Calculated properties

La3Ag2Al (P-3m1) by r²SCAN -> resistivity × MFP, worst axis 26.9 ×10⁻¹⁶ Ω m², current spin polarization -10 %
Ta2AlB (P63/mmc) by r²SCAN -> resistivity × MFP, worst axis 19.7 ×10⁻¹⁶ Ω m²
SrLaIn (P63/mmc) by r²SCAN -> resistivity × MFP, worst axis 254 ×10⁻¹⁶ Ω m²
Ca2Zn4GaGe3 (P-4m2) by r²SCAN -> resistivity × MFP, worst axis 124 ×10⁻¹⁶ Ω m²
Sc2CrC2 (C2/m) by r²SCAN -> resistivity × MFP, worst axis 49.9 ×10⁻¹⁶ Ω m²
NbAl2 (Cmmm) by r²SCAN -> resistivity × MFP, worst axis 16.6 ×10⁻¹⁶ Ω m²
CrFe6Ge (P4/mmm) by r²SCAN -> resistivity × MFP, worst axis 14.3 ×10⁻¹⁶ Ω m², current spin polarization 48 %
TiPd12Sb3 (P4/mmm) by r²SCAN -> resistivity × MFP, worst axis 25.3 ×10⁻¹⁶ Ω m²